First-principles data

[DFT (r2SCAN)] CuRhF6 (R-3, #148): electron mass m* in the basal (ab) plane = 3.5 m0, electron effective mass along c = 1.4 m0
[DFT (r2SCAN)] Ta2RuB2 (P4/mnc, #128): Re(ε) at 633 nm = 6.2, optical dielectric constant (imaginary part, 633 nm) = 22